compound & symmetry & system & method & remark & result \\
\hline
PtGe$_{2}$ (platinum digermanide) & - & (110) surface slab, thickness ~11 Å, Ir replacing the outermost Pt atoms & rMS-RPBEl & - & density of states within about 0.2 eV of the Fermi level 0.452 states/eV per atom \\
HfSe$_{3}$Sn & P$\bar{1}$ & Bi incorporated on the Hf sublattice (Bi$_{Hf}$), 1 out of 6 & r2SCAN+rVV10 & - & substitution energy 3.07 eV \\
AlFeMnMo & P4mm & vanadium incorporated on the Mn sublattice, 1 out of 8 & r²SCAN & - & substitution energy 0.14 eV \\
Hf2TaSe6 & - & neutral Hf vacancy in a sheet, 27-atom cell, from the pure elements & r2SCAN+SOC & doubtful: it includes the strain energy of another functional's geometry & formation energy 5.27 eV \\
NaAcTe2 & R-3m & - & r²SCAN & - & formation energy -1.68 eV/atom \\
MoO$_{6}$V$_{2}$ & P4$_{2}$/mnm & (101) surface, 8.1 Å slab & MACE-MPA-0 (machine-learned potential) & - & surface energy 0.81 J/m2 \\
CSbTi$_{2}$ & R$\bar{3}$m & (11$\bar{2}$0) surface, 9.6 Å slab & vdW-DF-cx & - & density of states within about 0.2 eV of the Fermi level 0.723 states/eV per atom \\
BaCrO$_{4}$ (barium chromate) & Cmcm & (001) surface, 15.9 Å slab & HSE06 & - & electron affinity 3.94 eV \\
Ag$_{2}$SrTe$_{2}$ & P$\bar{3}$m1 & (10$\bar{1}$1) surface, 14.2 Å slab & HISS & - & calculated band gap 2.28 eV \\
As$_{2}$Ga$_{4}$PSb & P$\bar{4}$2m & - & LAK & - & calculated widest gap near the Fermi level 0.896 eV; calculated gap between filled and empty levels 0.896 eV \\
Cu$_{2}$Se$_{2}$SiTe$_{2}$Zn & C2 & Ge incorporated on the Si sublattice (Ge$_{Si}$), 1 out of 4 & GGA-PBEsol & - & substitution energy 0.18 eV \\
Al$_{2}$Ge$_{2}$O$_{7}$ & C2/c & (001) surface, 4.6 Å slab & SCAN & doubtful: it includes the strain energy of another functional's geometry & surface energy 1.62 J/m2 \\